dissociation of TaCl3(NH2) into TaCl2(NH2) and Cl in the gas phase by r2SCAN-D4//ωB97X-D3(BJ) (remark: not checked against measurements; a ground state's spin is unsure) → D_0 4.51 eV
single Al vacancy on Al3Sc(111) (L1_2 phase, Al/Sc termination), ideal cut by RPBE (remark: the same calculation in r2SCAN missed its lab check on pure metals' adatoms) → migration activation energy 1.14 eV, activation energy for diffusion (formation + migration), stoichiometric crystal at 300 °C 2.11 eV